Calculated properties

compound & space group & system & functional & remark & result \\
\hline
TiNbSi2 (titanium niobium silicide) & Pmmm, orthorhombic & -1.5% uniaxial strain along [010] & LDA & - & DOS within ~0.2 eV of E_F 0.585 states/eV per atom; Fermi-surface average of v_F 4.599 10⁵ m/s; strain energy per atom 1.578 meV/atom; uniaxial stress σ (positive in tension) -2.457 GPa \\
SnSeTe & P3m1, trigonal & - & LDA & - & DOS within ~0.2 eV of E_F 0.523 states/eV per atom; Fermi-surface average of v_F 7.165 10⁵ m/s \\
Pb2ZrFeO6 (lead zirconium iron oxide) & Fm-3m, cubic & - & PBEsol & - & DOS within ~0.2 eV of E_F 0.368 states/eV per atom; spin polarization ratio near the Fermi energy -99.98 %; maximum spin magnetic moment on a single atom 1.637 μB \\
ordered W0.5Mo0.5N & P-6m2, hexagonal & - & PBE & - & DOS within ~0.2 eV of E_F 0.444 states/eV per atom \\
TaMoC2 (tantalum molybdenum carbide) & R-3m, rhombohedral & - & PBE & - & DOS within ~0.2 eV of E_F 0.450 states/eV per atom; Fermi-surface average of v_F 5.687 10⁵ m/s \\
In3GaN4 & Pm-3m & - & PBEsol & doubtful & DOS within ~0.2 eV of E_F 0.111 states/eV per atom \\
In2GaAlSe6 (indium gallium aluminum selenide) & R3, rhombohedral & -1% uniaxial strain along [11-20] & PBE & doubtful: the k-mesh, or the interpolation on it, may be too coarse & DOS within ~0.2 eV of E_F 0.017 states/eV per atom \\
Ti3CoPd2Ge3 (titanium cobalt palladium germanide) & Amm2, orthorhombic & +1% uniaxial strain along [100], other dimensions held & AM05 & - & DOS within ~0.2 eV of E_F 0.773 states/eV per atom \\
AuAg2Sb2 (gold silver antimonide) & Aea2, orthorhombic & - & PBEsol & doubtful & DOS within ~0.2 eV of E_F 0.282 states/eV per atom \\
Fe3Co2Pd & P4/mmm & - & PBEsol & - & DOS within ~0.2 eV of E_F 0.710 states/eV per atom; spin polarization ratio near the Fermi energy -57.85 %; maximum spin magnetic moment on a single atom 2.891 μB \\
Co-Ag compound Co2Ag & I4/mcm, tetragonal & - & PW91 & - & DOS within ~0.2 eV of E_F 0.881 states/eV per atom; spin polarization ratio near the Fermi energy -63.99 %; maximum spin magnetic moment on a single atom 1.741 μB \\
NiCu3 & Cmmm & at 4.5 GPa & vdW-DF-cx & - & DOS within ~0.2 eV of E_F 0.495 states/eV per atom; Fermi-surface average of v_F 5.603 10⁵ m/s \\